Relaxed structures from a DFT study of the reaction Si3H8* → SiH3SiHSiH3* + H* on Si-terminated CoSi2(111) precovered with 3.4 acac per nm²

They can include metastable forms and reference structures, such as a clean host or a free molecule. Learned potentials proposed many of the starting structures, and made any amorphous part.

A slab (C25Co48H35O10Si96), relaxed in rev-vdW-DF2 with the first 72 atoms held:
214
Lattice="13.1029 0 0 -6.5515 11.3475 0 0 0 30" pbc="T T F"
Si 4.368 0 6
Si 10.919 0 6
Si 1.092 1.891 6
Si 7.643 1.891 6
Si -2.184 3.783 6
Si 4.368 3.783 6
Si 1.092 5.674 6
Si 7.643 5.674 6
Si -2.184 7.565 6
Si 4.368 7.565 6
Si -5.46 9.456 6
Si 1.092 9.456 6
Co 2.184 0 6.772
Co 8.735 0 6.772
Co -1.092 1.891 6.772
Co 5.46 1.891 6.772
Co 2.184 3.783 6.772
Co 8.735 3.783 6.772
Co -1.092 5.674 6.772
Co 5.459 5.674 6.772
Co -4.368 7.565 6.772
Co 2.184 7.565 6.772
Co -1.092 9.456 6.772
Co 5.459 9.456 6.772
Si 0 0 7.544
Si 6.551 0 7.544
Si 3.276 1.891 7.544
Si 9.827 1.891 7.544
Si 0 3.783 7.544
Si 6.551 3.783 7.544
Si -3.276 5.674 7.544
Si 3.276 5.674 7.544
Si 0 7.565 7.544
Si 6.551 7.565 7.544
Si -3.276 9.456 7.544
Si 3.276 9.456 7.544
Si 2.184 0 9.088
Si 8.735 0 9.088
Si -1.092 1.891 9.088
Si 5.46 1.891 9.088
Si 2.184 3.783 9.088
Si 8.735 3.783 9.088
Si -1.092 5.674 9.088
Si 5.459 5.674 9.088
Si -4.368 7.565 9.088
Si 2.184 7.565 9.088
Si -1.092 9.456 9.088
Si 5.459 9.456 9.088
Co 0 0 9.861
Co 6.551 0 9.861
Co 3.276 1.891 9.861
Co 9.827 1.891 9.861
Co 0 3.783 9.861
Co 6.551 3.783 9.861
Co -3.276 5.674 9.861
Co 3.276 5.674 9.861
Co 0 7.565 9.861
Co 6.551 7.565 9.861
Co -3.276 9.456 9.861
Co 3.276 9.456 9.861
Si 4.368 0 10.633
Si 10.919 0 10.633
Si 1.092 1.891 10.633
Si 7.643 1.891 10.633
Si -2.184 3.783 10.633
Si 4.368 3.783 10.633
Si 1.092 5.674 10.633
Si 7.643 5.674 10.633
Si -2.184 7.565 10.633
Si 4.368 7.565 10.633
Si -5.46 9.456 10.633
Si 1.092 9.456 10.633
Si 6.538 0.005 12.145
Si 3.26 1.881 12.135
Si 9.79 1.896 12.143
Si -0.02 3.775 12.14
Si 6.544 3.788 12.137
Si 3.26 5.675 12.124
Si -0.021 7.574 12.135
Si 6.545 7.556 12.135
Si -3.299 9.454 12.141
Si 3.244 9.46 12.134
Si 6.533 11.339 12.129
Si 9.801 5.671 12.155
Co 10.87 0.007 13.003
Co 1.058 1.87 12.999
Co 4.337 3.79 12.996
Co 10.89 3.78 13.001
Co 1.053 5.679 12.974
Co -2.212 7.566 13.007
Co 4.333 7.557 13.003
Co 1.056 9.462 13.025
Co 7.619 9.453 13.03
Co -2.212 11.345 13.03
Co 7.611 1.904 13.053
Co 7.625 5.673 13.059
Si 5.44 1.897 13.526
Si 11.996 1.887 13.527
Si 2.163 3.78 13.482
Si -1.102 5.674 13.543
Si 5.45 5.677 13.53
Si 2.172 7.571 13.52
Si 5.433 9.46 13.472
Si 8.72 0.008 13.572
Si 8.738 3.781 13.595
Si -4.369 7.571 13.579
Si -1.1 9.456 13.555
Si -4.372 11.342 13.562
Si 1.887 1.886 15.221
Si -1.422 3.751 15.231
Si 5.15 3.797 15.215
Si 1.865 5.69 15.191
Si -1.407 7.558 15.231
Si 5.172 7.575 15.239
Si 5.134 11.345 15.243
Si 8.434 1.877 15.294
Si 8.442 5.664 15.287
Si 1.887 9.448 15.259
Si -4.65 9.474 15.267
Si -1.386 11.322 15.267
Co 6.275 9.479 15.52
Co 6.258 1.896 15.637
Co 2.968 3.806 15.568
Co 3.015 7.553 15.631
Co 3.005 0.026 15.727
Co -0.27 1.868 15.651
Co -0.306 5.653 15.692
Co 6.274 5.695 15.658
Co -3.567 7.572 15.743
Co -0.278 9.419 15.689
Co 2.977 11.335 15.714
Co 9.525 3.763 15.771
Si 0.807 3.769 16.444
Si 4.091 1.938 16.502
Si 4.084 5.65 16.542
Si -2.492 5.665 16.526
Si 7.331 7.613 16.518
Si 4.155 9.423 16.547
Si 7.274 0.002 16.587
Si 10.696 1.844 16.6
Si 7.266 3.796 16.579
Si 0.88 7.489 16.562
Si -2.505 9.486 16.617
Si -5.762 11.307 16.572
H -1.147 7.821 17.761
H 2.004 9.643 17.829
H 8.585 2.075 17.964
O 4.194 2.74 18.047
O 7.073 8.224 18.142
O 4.138 5.592 18.263
O 1.085 7.128 18.336
O 4.394 9.356 18.334
O -5.959 11.191 18.282
O 6.957 0.065 18.412
O 10.993 1.894 18.378
O 6.962 3.892 18.388
O -2.66 9.585 18.425
C -0.98 8.038 18.814
C 2.232 10.046 18.814
C 8.851 2.636 18.864
H -3.68 7.048 19.039
C 10.187 2.557 19.198
C 7.757 8.353 19.25
C 3.539 9.814 19.222
C 4.014 2.727 19.328
C 7.828 3.498 19.287
C 0.237 7.53 19.258
C -1.864 8.989 19.296
C 1.272 10.937 19.282
H 3.207 0.756 19.471
C 4.118 5.243 19.514
H 7.928 6.259 19.538
C -5.737 10.838 19.52
C 8.532 7.164 19.693
H 4.92 0.881 19.799
H -1.956 4.333 19.84
C 3.956 1.388 19.977
C 3.98 3.942 20.028
C -5.382 9.558 19.964
H 1.111 1.536 20.115
H 3.584 7.195 20.188
C 10.888 3.341 20.261
H 5.309 6.849 20.261
C 4.312 6.408 20.44
C 0.649 0.615 20.502
H -1.27 2.852 20.53
H -0.424 0.833 20.622
C 4.111 10.143 20.563
H 4.249 11.236 20.647
C 7.718 0.112 20.683
C 7.601 3.97 20.69
H 8.861 7.235 20.74
C 0.707 7.373 20.665
C -1.984 9.433 20.721
H 5.094 9.668 20.671
H 6.802 0.704 20.797
H 6.638 4.493 20.751
H 1.104 6.352 20.794
H -2.744 10.215 20.809
H 8.575 0.767 20.908
H 1.541 8.067 20.87
H 8.396 4.656 21.02
H -5.038 9.506 21
H 3.746 1.44 21.054
H 3.914 3.871 21.115
H -1.025 9.822 21.095
H 10.278 3.491 21.16
H 7.598 3.119 21.389
H -0.095 7.543 21.392
H -2.269 8.589 21.37
H 3.448 9.83 21.383
H 1.172 10.642 21.421
H 1.065 0.368 21.489
H 4.217 6.131 21.499
